{"formula": "rocksalt LiCl", "sg": "#225", "case": "+1% isotropic strain within the (001) plane", "xc": "DFT-PBEsol", "remark": "doubtful", "harmonic average of the effective mass of holes over crystal directions [m_0]": 1.110}
{"formula": "α-quartz-type CO2", "case": "external pressure of 9 GPa", "xc": "GW (G0W0@PBE)", "computed direct band gap [eV]": 9.572}
{"formula": "MnGaGe", "sg": "P4/nmm", "case": "+0.5% biaxial strain in the (100) plane", "xc": "DFT-PBE", "DOS within ~0.2 eV of E_F [states/eV per atom]": 0.575, "highest spin magnetic moment among all atomic sites [Bohr magnetons]": 2.007, "strain-induced change in total energy [meV atom⁻¹]": 0.116, "mean in-plane stress σ_∥ (positive = tensile) [GPa]": 0.601, "lab value": "unstrained MnGaGe (Cu2Sb type, P4/nmm): ordered moment 1.66 μB (for Mn, M(I) site)"}
{"formula": "Ge2SSe", "case": "sheet, +2% uniaxial strain along a shortest lattice vector", "xc": "DFT-PBEsol", "a-axis lattice constant [Å]": 3.925, "b [Å]": 3.978, "average distance from each atom to its closest neighbor [Å]": 2.438, "vertical height h between the lowest and highest atoms [Å]": 2.494, "minimum distance from Se to its nearest neighbors [Å]": 2.509, "longest Se–X distance (X = first-shell neighbor) [Å]": 2.666}
{"formula": "WSe2", "case": "free-standing 2D crystal, at the lattice parameters of WS2", "xc": "DFT-r2SCAN", "computed direct band gap [eV]": 2.248}
{"formula": "ordered Zr0.4Hf0.6N", "sg": "#166", "xc": "DFT-PBE", "DOS within ~0.2 eV of E_F [states/eV per atom]": 0.332}
{"formula": "Ga3AsSb2", "sg": "#119", "case": "-1.5% isotropic strain within the (001) plane", "xc": "DFT-PBEsol", "a-axis lattice constant [Å]": 4.163, "lattice constant c [Å]": 18.08, "density [g/cm³]": 5.591, "average distance from each atom to its closest neighbor [Å]": 2.550, "minimum distance from Ga to its nearest neighbors [Å]": 2.492, "longest Ga–X distance (X = first-shell neighbor) [Å]": 2.612}
{"formula": "CuAl2-type Zr2Ni", "xc": "BLYP", "DOS within ~0.2 eV of E_F [states/eV per atom]": 1.154}
{"formula": "MgZnTe2", "sg": "P-4m2", "case": "+1.6% biaxial strain in the (110) plane", "xc": "DFT-PBE", "volume per atom [A^3/atom]": 32.3}
{"formula": "Pb2HfZrO6", "sg": "#123", "case": "external pressure of 4 GPa", "xc": "DFT-PBE", "a-axis lattice constant [Å]": 4.137, "lattice constant c [Å]": 8.276, "density [g/cm³]": 9.146, "average distance from each atom to its closest neighbor [Å]": 2.235, "minimum distance from O to its nearest neighbors [Å]": 2.056, "longest O–X distance (X = first-shell neighbor) [Å]": 2.082}
{"formula": "PbHfO2S", "sg": "#25", "case": "external pressure of 12 GPa", "xc": "DFT-PBEsol", "longest O–X distance (X = first-shell neighbor) [Å]": 2.005, "relative volume variation [%]": -7.699}
{"formula": "Fe7Ni", "sg": "C2/m", "xc": "WC", "magnetic moment per atom [μB per atom]": 1.90}
{"formula": "ZrTaNb4N6", "sg": "C2/m", "case": "at 2.5 GPa", "xc": "r2SCAN+rVV10", "DOS within ~0.4 eV of E_F [states/eV per atom]": 0.290}
{"formula": "SnCd2Se2Te", "sg": "#156", "case": "external pressure of 4.5 GPa", "xc": "SevenNet-0 (machine-learned potential)", "volume per atom [A^3/atom]": 24.7}
{"formula": "Sc3AlIn2N6", "sg": "P31m", "xc": "DFT-PBEsol", "softest optical mode frequency at q = 0 (negative if unstable) [1/cm]": 128.1, "mean electronic dielectric constant ε_∞": 6.621, "n_∞ (orientational average)": 2.573}
{"formula": "Ti10Ge5Si", "sg": "Amm2", "case": "+2% biaxial strain in the (100) plane", "xc": "PET-OMAD-S (machine-learned potential)", "strain-induced change in total energy [meV atom⁻¹]": 12.41, "mean in-plane stress σ_∥ (positive = tensile) [GPa]": 6.203}